Simulation summary

PBEsol on rescaled r2SCAN geometries gives an excess oxygen atom in a-Ta4N5 (mean over sampled cells, zero-point vibrations neglected) (remark: not checked against measurements; a most stable site has a host atom moved to another place, and a lower one may have been missed; a lower path may have been missed; for H in metallic glasses such barriers are mostly above the measured ones; a learned potential made the glass) an activation energy for diffusion of 3.34 eV.

DFT-r2SCAN predicts that an extra F atom in amorphous Ti35Si22N43 (mean over cells, without zero-point energy) (remark: not checked against measurements; the glass itself settled at a site, which makes this unsure; for H in metallic glasses such barriers are mostly above the measured ones; a learned potential made the glass) has an activation energy for diffusion of 2.54 eV.

DFT-r2SCAN gives an excess nitrogen atom in a-W2N (single supercell, highest TS on the easiest percolation path, d(W) = 1.91, 1.92, 2.00 Å, w/o ZPE) (remark: not checked against measurements; the glass itself settled at a site, which makes this unsure; the glass itself settled at a saddle, which makes this unsure; exchange with the host's own atoms wasn't searched, and may be easier; for H in metallic glasses such barriers are mostly above the measured ones; a learned potential made the glass) an activation energy for diffusion of 3.31 eV.

RPBE on rescaled r2SCAN geometries predicts that an excess fluorine atom in a-W2N (mean over sampled cells, zero-point vibrations neglected) (remark: not checked against measurements; the glass itself settled at a site, which makes this unsure; a most stable site has a host atom moved to another place, and a lower one may have been missed; a cell of the glass isn't fully settled; leaves out a cell with no converged saddle; for H in metallic glasses such barriers are mostly above the measured ones; a learned potential made the glass) has an activation energy for diffusion of 2.64 eV.